Crystal & Symmetry & System & Theory & Computed energy band gap [eV] \\
\hline
Mo₂TaTi & Cmcm & - & SOGGA & 0.00 \\
BaO₃(010) surface & Aea2 & 3.6 Å thick & HSEsol+SOC & 3.87 \\
Cu₅Pt₆Sb & - & (001)-oriented slab, thickness ≈ 12 Å, indices referred to the ordered cell, Au substituted for the outermost Cu & HSE12 & 0.00 \\
Hf₂N₄TiZr & P3m1 & - & SOGGA & 0.00 \\
Ag₅Al₄ & I4/mmm & - & r2SCAN & 0.00 \\
C₃SiTiW & P3m1 & - & sX-LDA & 0.00 \\
NiPbF6 & R-3 & (10-10) surface, 4.5 Å film & r2SCAN & 1.47 \\
La2WN4 & Fddd & (010) surface, 5.3 Å film & r2SCAN & 1.67 \\
Ag₈Pd(110) surface & I4/mmm & 12.1 Å thick & r2SCAN & 0.00 \\
Mo₂NbV₆ & - & (001)-oriented slab, thickness ≈ 9 Å, indices referred to the ordered cell, Ti substituted for the outermost V & HSE06 & 0.00 \\
Cu2ZnIn2Se5 & Cm & - & AM05 & 0.00 \\
In₆La₅Sr(001) surface & Immm & 8.3 Å thick & r2SCAN & 0.00 \\